First-principles data

With r2SCAN, we obtain for hexagonal Ti3V2Si3 (P63/mcm, no. 193) a density of 4.79 g/cm³, an energy above competing phases of -27 meV/atom and a states at Fermi level of 0.44 per eV per atom. Calculations on monoclinic In2SnSe4 (Cc, no. 9) with r2SCAN+rVV10 yield a volume of 28.9 Å³/atom. Calculations on orthorhombic Sr4GaSb(013) surface (Pnma, no. 62) with r2SCAN+rVV10 yield a surface energy of 0.66 J/m2. Calculations on orthorhombic CdBeSe2 (Pna21, no. 33) with r2SCAN yield a magnetic moment of 0.00 μB/atom. With HSE06, we obtain for PtCd7Sb16 (I222) a theoretical band gap of 0.16 eV. Calculations on monoclinic TlIn5S6 (P21/m, no. 11) with DD-RSH-CAM with spin-orbit coupling yield a theoretical excess of the least direct gap over the band gap by DD-RSH-CAM of 0.12 eV. With GW (G0W0 from HSE06), we obtain for tetragonal AgCuHgSnTe4 (I-4, no. 82) (start: HSE06) a theoretical band gap of 0.21 eV. With r2SCAN+rVV10, we obtain for rhombohedral TlLuTe2 (R-3m, no. 166) a formation energy of -1.15 eV/atom. With r2SCAN, we obtain for a neutral vacancy on the Hf sublattice in tetragonal Hf2Rh (I4/mmm, no. 139) (in the hafnium-rich limit) a formation energy of 3.47 eV. With vdW-DF3-opt2, we obtain for 2Ha-TaSe2 a magnetic moment of 0.00 μB/atom. Calculations on cubic LuRh3C(110) surface (Pm-3m, no. 221) with r2SCAN+rVV10 yield a surface energy of 2.46 J/m2. Calculations on a Sn dopant on an In site in orthorhombic InGaN2 (Pmc21, no. 26) with a hydrogen-like model (on r2SCAN's band mass) (remark: a hydrogen-like estimate) yield a defect's donor level by HSE06, below the conduction-band bottom of 0.01 eV and a defect's deepest level by HSE06, from the nearer band edge of 0.01 eV.